BrO$_4$WY [P-1] | r2SCAN meta-GGA | distance to the next valence band: 0.50 eV
Rb$_3$AsS$_4$ (rubidium tetrathioarsenate) [I-43m] | r²SCAN+rVV10 | distance to the next valence band: 0.00 eV
RbLuSiS4 [Pnma] | r²SCAN+rVV10 | distance to the next valence band: 0.00 eV
FInMoO$_4$ [C2/m] | r2SCAN meta-GGA | distance to the next valence band: 0.02 eV
C$_8$H$_{14}$N$_4$S [P-1] | r²SCAN+rVV10 | distance to the next valence band: 0.00 eV
Rb₂LiScF₆ [Fm-3m] | r2SCAN meta-GGA | distance to the next valence band: 0.00 eV
O$_8$RhSr$_4$Ta [Cmmm] | r2SCAN meta-GGA | distance to the next valence band: 0.03 eV
GeMgSe$_2$ [P-3m1] | r2SCAN meta-GGA | distance to the next valence band: 1.26 eV
BrCaCl$_2$Rb [P4mm] | r²SCAN+rVV10 | distance to the next valence band: 0.00 eV
Na₃Ag(NO₃)₄ [R32] | r2SCAN meta-GGA | distance to the next valence band: 0.00 eV
Br$_5$CdCsSr [C2/c] | r²SCAN+rVV10 | distance to the next valence band: 0.00 eV
F$_5$NaS [Pnma] | r2SCAN meta-GGA | distance to the next valence band: 0.00 eV
CLaO [C2/m] | r2SCAN meta-GGA | distance to the next valence band: 0.33 eV
P$_4$S$_{10}$ (phosphorus pentasulfide) [P-1] | r²SCAN+rVV10 | distance to the next valence band: 0.01 eV
double perovskite MgO$_6$Pb$_2$Te [Fm-3m] | r2SCAN meta-GGA | distance to the next valence band: 0.00 eV
SiH2Br6 [C2/c] | r²SCAN+rVV10 | distance to the next valence band: 0.00 eV
BCs$_2$HO$_2$ [Cmc2$_1$] | r2SCAN meta-GGA | distance to the next valence band: 0.00 eV
Cu$_3$Te$_3$Y [R-3] | r2SCAN meta-GGA | distance to the next valence band: 0.00 eV
CsAg2I3 [Pnma] | r²SCAN+rVV10 | distance to the next valence band: 0.00 eV
C$_{16}$H$_{18}$Cl$_2$N$_2$OZn [P-1] | r²SCAN+rVV10 | distance to the next valence band: 0.08 eV
GeLi$_2$Mg$_3$Si [R3m] | r2SCAN meta-GGA | distance to the next valence band: 0.00 eV
RbNdTeSe [R3m] | r²SCAN+rVV10 | distance to the next valence band: 0.00 eV
K5PPo [P4/mmm] | r²SCAN+rVV10 | distance to the next valence band: 0.00 eV
BeSb$_2$Si [I-42d] | r²SCAN+rVV10 | distance to the next valence band: 0.00 eV
Ca$_2$CuH$_6$Li [Fm-3m] | r2SCAN meta-GGA | distance to the next valence band: 2.57 eV
BaAuO2 [C2/m] | r2SCAN meta-GGA | distance to the next valence band: 0.26 eV
Cl$_7$Cs$_3$Sr$_2$ [I4/mmm] | r²SCAN+rVV10 | distance to the next valence band: 0.00 eV
K3Li3As2 [R-3m] | r²SCAN+rVV10 | distance to the next valence band: 0.00 eV
alpha-ErLiO$_2$ | r2SCAN meta-GGA | distance to the next valence band: 0.00 eV
C$_{12}$H$_{14}$N$_2$O$_2$ [P-1] | r²SCAN+rVV10 | distance to the next valence band: 0.38 eV
CaF$_8$SrZn$_2$ [I-4] | r2SCAN meta-GGA | distance to the next valence band: 0.15 eV
Rb2Na2TeS [P4mm] | r²SCAN+rVV10 | distance to the next valence band: 0.00 eV